DFT results

Q: What does WC give for Au2MgO4 (No. 88)?
A: The calculated VBM–CBM gap is 1.56 eV.

Q: What does DFT (PBEsol) give for AgW2Ta2 (No. 139) (fixed Ta2W2Ru cell)?
A: The ρλ product along [001] is 17.80 10⁻¹⁶ Ω m².